1. asymmetric 61.9° (1 -5 5)/(-7 -1 1) Σ17 CSL boundary in CoSi2 (CaF2 structure) decorated with C interstitials, site at rank 76 of 107 in descending stability according to a machine-learned interatomic potential, solute atoms per area 0.99 nm⁻²: RPBE (remark: not checked against measurements; may depend on the cell's size) segregation energy from its most stable site in bulk CoSi2 (negative if bound) 0.92 eV